| formula | case | theory | remark | atoms-in-molecules (AIM) charge of the reacting N atom at the transition state [e] | atoms-in-molecules (AIM) charge of the reacting Mo atom at the transition state [e] | atoms-in-molecules (AIM) charge of the reacting C atom at the transition state [e] |
|---|---|---|---|---|---|---|
| a-Si3N4 (F: 4.3 nm⁻², NH: 4.3 nm⁻²) | reaction Mo(CO)6 → Mo(CO)5* + CO, simulation cell cross-section 1.16 nm² | r2SCAN+rVV10 | one patch of a glass that a learned potential made; the slab has a lower form | -2.36 | 1.42 | 1.14 |